- (100) tetragonal ZnNiPtHf surface [I-4m2], 4.0 Å film: GGA-PBEsol γ_surf 1.98 J/m^2
- (111) L12 Rh3Ta surface [Pm-3m], 8.9 Å film: optPBE-vdW (remark: doubtful: it includes the strain energy of another functional's geometry) γ_surf 2.51 J/m^2
- Fe5AlSi4 [P4/mmm], (101) surface, 10.8 Å film: GGA-PBEsol γ_surf 3.19 J/m^2
- (100) tetragonal Al5Ni2TaTi2 surface [P4/mbm], 12.9 Å film: HSE12s (remark: doubtful: it includes the strain energy of another functional's geometry) γ_surf 1.63 J/m^2